* Ca₂SnS₄ (calcium tin sulfide) (#65): r2SCAN+rVV10 mass per unit volume 3.12 g/cm^3, formation energy with respect to competing phases 31 meV atom⁻¹, cohesive energy (E_coh) 4.50 eV atom⁻¹ [measured: Ca2SnS4 (orthorhombic, Pnma): density = 2.9256 g/cm³ (calculated from X-ray cell)]
* Pd₃InAs₃ (palladium indium arsenide) (#194): r2SCAN+rVV10 mass per unit volume 8.30 g/cm^3, formation energy with respect to competing phases 242 meV atom⁻¹, cohesive energy (E_coh) 3.80 eV atom⁻¹, electronic density of states at the Fermi level N(E_F) 0.44 per eV per atom
* (11-2)-oriented NH₄Cu₂F₅·NH₃ surface (#9): r2SCAN+rVV10 (remark: perhaps lowered by a distortion) γ_surf 0.43 J/m2
* PtHfIrO6 (Pm): r²SCAN (remark: the magnetic order is undecided) max. atomic moment 0.30 μB, magnetization 0.02 T, modulus of the electron spin polarization P(E_F) 33 %, energetic preference for ferromagnetism over the lowest-lying alternative ordering 0.0 meV per magnetic atom